DFT-HSE06 run on ZnBi2F8 in #12 finished: lattice parameter a = 9.917 angstrom, lattice constant b = 7.308 angstrom, lattice parameter c = 4.812 angstrom, D_calc = 6.466 g/cm3, average nearest-neighbor distance = 2.082 angstrom, conventional unit cell angle β = 110.7 degrees